First-principles data

1. isolated Pt adatom at the A step of stepped Cu(111) (square microfacet): transition-state theory on RPBE with r2SCAN+rVV10's prefactor (remark: the same calculation in r2SCAN+rVV10 missed its lab check on barriers; the adatom is metastable, as it's lower once it enters or rearranges the surface) rate per path of hopping along the step's foot (25 °C) 28000 s⁻¹, rate per path of hopping along the step's foot (100 °C) 1.1e+06 s⁻¹, rate per path of hopping along the step's foot (250 °C) 7.6e+07 s⁻¹, rate per path of hopping along the step's foot (400 °C) 7.8e+08 s⁻¹
2. one adsorbed Al atom at a B-type step (triangular microfacet) of Al(111) with an alternating Al–Mn step edge: transition-state theory on PBEsol (remark: the same calculation in r2SCAN+rVV10 missed its lab check on barriers; the added element's arrangement is assumed) rate per path of hopping along the step's foot (25 °C) 14 s⁻¹, rate per path of hopping along the step's foot (100 °C) 2800 s⁻¹, rate per path of hopping along the step's foot (250 °C) 1.2e+06 s⁻¹, rate per path of hopping along the step's foot (400 °C) 3.3e+07 s⁻¹
3. isolated Pt adatom at the A step of stepped Ti(0001) (square microfacet): transition-state theory on RPBE with PBEsol's prefactor (remark: the same calculation in r2SCAN+rVV10 missed its lab check on barriers) rate per path of hopping along the step's foot (25 °C) 510000 s⁻¹, rate per path of hopping along the step's foot (100 °C) 1.1e+07 s⁻¹, rate per path of hopping along the step's foot (250 °C) 3.6e+08 s⁻¹, rate per path of hopping along the step's foot (400 °C) 2.5e+09 s⁻¹
4. isolated W adatom at the A step of stepped Os(0001) (square microfacet): transition-state theory on RPBE with r2SCAN+rVV10's prefactor (remark: the same calculation in r2SCAN+rVV10 missed its lab check on barriers) rate per path of hopping along the step's foot (25 °C) 5.9e-13 s⁻¹, rate per path of hopping along the step's foot (100 °C) 5.6e-08 s⁻¹, rate per path of hopping along the step's foot (250 °C) 0.026 s⁻¹, rate per path of hopping along the step's foot (400 °C) 37 s⁻¹
5. a single Mn adatom at a B step (with a triangular microfacet) of Ir(111): transition-state theory on PBEsol with r2SCAN+rVV10's prefactor (remark: the same calculation in r2SCAN+rVV10 missed its lab check on barriers) rate per path of hopping along the step's foot (25 °C) 39000 s⁻¹, rate per path of hopping along the step's foot (100 °C) 1.4e+06 s⁻¹, rate per path of hopping along the step's foot (250 °C) 8.2e+07 s⁻¹, rate per path of hopping along the step's foot (400 °C) 7.8e+08 s⁻¹
6. a single Bi adatom at a close-packed step of fcc Co(100): transition-state theory on RPBE (remark: the same calculation in r2SCAN+rVV10 missed its lab check on barriers; the program warned about an electronic state) rate per path of hopping along the step's foot (25 °C) 1.2e+08 s⁻¹, rate per path of hopping along the step's foot (100 °C) 7.8e+08 s⁻¹, rate per path of hopping along the step's foot (250 °C) 6.6e+09 s⁻¹, rate per path of hopping along the step's foot (400 °C) 2.1e+10 s⁻¹
7. individual Ti adatom at the Mg(0001) B-step with triangular microfacets: transition-state theory on r2SCAN+rVV10 (remark: this method missed its lab check on barriers; the adatom is metastable, as it's lower once it enters or rearranges the surface) rate per path of hopping along the step's foot (25 °C) 5.1e+09 s⁻¹, rate per path of hopping along the step's foot (100 °C) 1.7e+10 s⁻¹, rate per path of hopping along the step's foot (250 °C) 7.2e+10 s⁻¹
8. isolated W adatom at a close-packed step edge of Rh(100): transition-state theory on PBEsol (remark: the same calculation in r2SCAN+rVV10 missed its lab check on barriers; the adatom is metastable, as it's lower once it enters or rearranges the surface) rate per path of hopping along the step's foot (25 °C) 4.3e-06 s⁻¹, rate per path of hopping along the step's foot (100 °C) 0.017 s⁻¹, rate per path of hopping along the step's foot (250 °C) 220 s⁻¹, rate per path of hopping along the step's foot (400 °C) 42000 s⁻¹
9. isolated Ir adatom at the A step of stepped Re(0001) (square microfacet): transition-state theory on r2SCAN+rVV10 (remark: this method missed its lab check on barriers) rate per path of hopping along the step's foot (25 °C) 1.6e-11 s⁻¹, rate per path of hopping along the step's foot (100 °C) 8.1e-07 s⁻¹, rate per path of hopping along the step's foot (250 °C) 0.18 s⁻¹, rate per path of hopping along the step's foot (400 °C) 170 s⁻¹
10. isolated Fe adatom at a close-packed step edge of Mo(110): transition-state theory on PBEsol with r2SCAN+rVV10's prefactor (remark: the same calculation in r2SCAN+rVV10 missed its lab check on barriers) rate per path of hopping along the step's foot (25 °C) 8900 s⁻¹, rate per path of hopping along the step's foot (100 °C) 460000 s⁻¹, rate per path of hopping along the step's foot (250 °C) 4.1e+07 s⁻¹, rate per path of hopping along the step's foot (400 °C) 4.9e+08 s⁻¹
11. individual Ta adatom at the Ru(0001) B-step with triangular microfacets: transition-state theory on PBEsol (remark: the same calculation in r2SCAN+rVV10 missed its lab check on barriers) rate per path of hopping along the step's foot (25 °C) 4.8 s⁻¹, rate per path of hopping along the step's foot (100 °C) 1000 s⁻¹, rate per path of hopping along the step's foot (250 °C) 450000 s⁻¹, rate per path of hopping along the step's foot (400 °C) 1.3e+07 s⁻¹
12. a single Hf adatom at a B step (with a triangular microfacet) of Ag(111): transition-state theory on r2SCAN+rVV10 (remark: this method missed its lab check on barriers; a lower route may have been missed; the adatom is metastable, as it's lower once it enters or rearranges the surface) rate per path of hopping along the step's foot (25 °C) 1.1e+06 s⁻¹, rate per path of hopping along the step's foot (100 °C) 1.9e+07 s⁻¹, rate per path of hopping along the step's foot (250 °C) 5e+08 s⁻¹, rate per path of hopping along the step's foot (400 °C) 3e+09 s⁻¹
13. a single Ta adatom at an A step (with a square microfacet) of Pd(111): transition-state theory on PBEsol (remark: the same calculation in r2SCAN+rVV10 missed its lab check on barriers; the adatom is metastable, as it's lower once it enters or rearranges the surface) rate per path of hopping along the step's foot (25 °C) 0.0063 s⁻¹, rate per path of hopping along the step's foot (100 °C) 5.7 s⁻¹, rate per path of hopping along the step's foot (250 °C) 13000 s⁻¹, rate per path of hopping along the step's foot (400 °C) 970000 s⁻¹
14. isolated Ru adatom at the A step of stepped Au(111) (square microfacet): transition-state theory on PBEsol with r2SCAN+rVV10's prefactor (remark: the same calculation in r2SCAN+rVV10 missed its lab check on barriers; the adatom is metastable, as it's lower once it enters or rearranges the surface) rate per path of hopping along the step's foot (25 °C) 0.23 s⁻¹, rate per path of hopping along the step's foot (100 °C) 100 s⁻¹, rate per path of hopping along the step's foot (250 °C) 110000 s⁻¹, rate per path of hopping along the step's foot (400 °C) 5.5e+06 s⁻¹